PBEsol gives the point defect Ge$_\text{Al}$ in AlSi$_{2}$O$_{6}$ (C222, orthorhombic) (1 in every 4 substituted) a substitution energy of 1.43 eV.

vdW-DF2 gives the (001) surface plane of Pt$_{2}$Ag$_{5}$ (C2/m, monoclinic) (12.4 Å thick layer) a density of states within about 0.2 eV of the Fermi level of 0.368 states/eV per atom.